Simulation summary

HSE06 gives ordered In₀.₂₅Ga₀.₇₅N in Cm (remark: doubtful: it includes the strain energy of another functional's geometry) an enthalpy of mixing ΔH_mix from the P63mc end members InN and GaN of 54.75 meV per atom.